We ran GGA-PBEsol on NaH (space group Fm-3m) and found that its lattice constant a is 4.795 Å, its density is 1.446 g/cm³, its mean distance to the nearest neighbour is 2.397 Å and its mean distance from Na to its 6 nearest neighbours is 2.397 Å. In the lab, NaH (Fm-3m) shows a = 4.89 Å (rock salt) and a density of 1.36 g/cm³ (rock-salt).

When Sr$_{2}$AgAuO$_{4}$ (space group C2/m) (biaxially strained by +0.5% in the (100) plane) is calculated with r²SCAN, the volume is 15.7 Å³ per atom.

When Pb$_{4}$S$_{3}$Se (space group C2/m) is calculated with GGA-PBEsol, the formation energy is -0.55 eV per atom.

We ran HSE on PdTeO$_{3}$ (space group P2$_{1}$/m) (biaxially strained by +1% in the (001) plane) and found that its calculated smallest direct gap is 2.559 eV.

We ran r2SCAN+rVV10 on Sn4SiGe3Se12 (space group P1) and found that its volume is 27.4 Å³ per atom.

When LaRhZnGe$_{2}$ (space group I$\bar{4}$m2) is calculated with rSCAN (remark: doubtful: it includes the strain energy of another functional's geometry), the formation energy is -0.73 eV per atom.

When CdSnSTe (space group Pmm2) is calculated with MS0, the formation energy is -0.32 eV per atom.

We ran HSE on NaTiFeBiO$_{6}$ (space group R3) and found that its volume is 11.6 Å³ per atom.

When Mg2YAu2 (space group I4/mmm) is calculated with HSE, the volume is 21.5 Å³ per atom.

When Ni$_{9}$CdIn$_{2}$ (space group P$\bar{3}$m1) is calculated with r²SCAN (remark: without LO-TO splitting), the highest zone-center phonon frequency is 261 cm⁻¹.

When Rh$_{2}$PdAl (space group P4/mmm) (with the lattice vectors of Rh$_{2}$CuAl) is calculated with HISS (remark: without LO-TO splitting), the highest zone-center phonon frequency is 318 cm⁻¹.

When GeSi$_{7}$ (space group Cm) (biaxially strained by -2.4% in the (001) plane) is calculated with evGW0@r2SCAN, the calculated smallest direct gap is 1.560 eV.

When Ba$_{3}$HfTi$_{2}$P$_{6}$ (space group C2/m) is calculated with HSEsol+SOC, the density of states within about 0.4 eV of the Fermi level is 0.160 states/eV per atom and the energy of mixing from BaTiP2 and BaHfP2 in the R-3m structure is 9.710 meV/atom.

We ran PBEsol+SOC on BaCu$_{2}$As$_{2}$ (space group P4/mmm) and found that its density of states within about 0.2 eV of the Fermi level is 0.417 states/eV per atom.

When AuCrO2 (space group R-3m) is calculated with GGA-PBEsol (remark: not the ground state), the volume is 11.8 Å³ per atom.

We ran r²SCAN on Lu$_{2}$SSeH$_{2}$ (space group P$\bar{3}$m1) and found that its lowest optical phonon at the zone centre (negative if imaginary) is 89.73 cm⁻¹, its mean electronic relative permittivity is 7.648, its long-wavelength refractive index (mean over directions) is 2.765 and its birefringence (extraordinary less ordinary index) is -0.045.

When hcp ruthenium (space group P6$_{3}$/mmc) is calculated with r2SCAN-L, the density of states within about 0.2 eV of the Fermi level is 0.826 states/eV per atom and the mean Fermi velocity is 6.642 10⁵ m/s.

We ran r2SCAN+rVV10 on Sb$_{4}$S$_{3}$SeTe$_{2}$ (space group R3m) and found that its formation energy is -0.22 eV per atom.

When Cu3VS3Se (space group R3m) (+1.5% uniaxial strain along [11-20], other dimensions held) is calculated with vdW-DF3-opt2, the calculated smallest direct gap is 1.315 eV.

We ran rev-vdW-DF2+SOC on ScRuCoIn (space group F$\bar{4}$3m) and found that its density of states within about 0.2 eV of the Fermi level is 1.176 states/eV per atom.

We ran r²SCAN on InAl$_{3}$AsP$_{3}$ (space group Amm2) and found that its calculated smallest direct gap is 1.468 eV.

We ran HSE on Cd2Mg3S2Te3 (space group R3m) (+1% biaxial strain in the (0001) plane) and found that its calculated band gap is 1.53 eV.

We ran HSE on RbMgZnBO$_{3}$Br$_{2}$ (space group R3) (with the lattice vectors of KMgZnBO$_{3}$Br$_{2}$) and found that its lowest optical phonon at the zone centre (negative if imaginary) is 31.46 cm⁻¹.

When HfAu$_{3}$ (space group I4/mmm) is calculated with MACE-MPA-0 (machine-learned potential), the formation energy is -0.41 eV per atom.